compound, space group, theory, ΔEf [eV per atom]
MnO(SeO3), C2/m, r2SCAN+rVV10, -1.31
BaY2PdO5, P4/mbm, DFT (r2SCAN), -2.96
YCuOSe, P4/nmm, r2SCAN+rVV10, -2.22
LiGaSe2, I-42d, DFT (PBE), -0.92